## chlorine atom adsorbed on the Si/Ti termination of Ti₅Si₃(0001), 2.1 × 10¹⁴ Cl atoms/cm², lowest-energy position
rev-vdW-DF2 results
maximal displacement magnitude among host atoms: 0.13 angstrom
energy cost of distorting the host lattice: 0.15 eV

## interstitial Ir in amorphous LaAlO₃, εF = Eg/2, referenced to the VBM
HSE06 on r²SCAN geometries results
remark: not checked against measurements; a learned potential made the glass
charge state with the lowest formation energy: 1 e

## gaseous OsOF2, name: difluorooxoosmium
G0W0@ωB97X-D3(BJ)//ωB97X-D3(BJ) results
remark: not checked against measurements
binding energy of occupied level 7, counted from the highest, with levels of like energy grouped: 16.4 eV
binding energy of occupied level 8, counted from the highest, with levels of like energy grouped: 17.1 eV
binding energy of occupied level 9, counted from the highest, with levels of like energy grouped: 17.5 eV
binding energy of occupied level 10, counted from the highest, with levels of like energy grouped: 18.0 eV
binding energy of occupied level 11, counted from the highest, with levels of like energy grouped: 31.2 eV
binding energy of occupied level 12, counted from the highest, with levels of like energy grouped: 36.8 eV

## clean Cu₂O(111), C atom (in C4H10Al; bonded to 2 H, C and Al; one of 2 alike) of reacted AlEt3 (split into C4H10Al (on Cu and O) and C2H5O (with O from the slab, with no bond to the surface)), at a coverage of 0.81/nm²
PBEsol ΔSCF on r²SCAN+rVV10 geometries results
remark: not checked against measurements; another termination may be more stable; the surface is metastable, as it has a lower form; other products may be lower
C 1s binding energy minus that of C with bonds to 2 H, C and Al in triethylaluminium vapour: -0.36 eV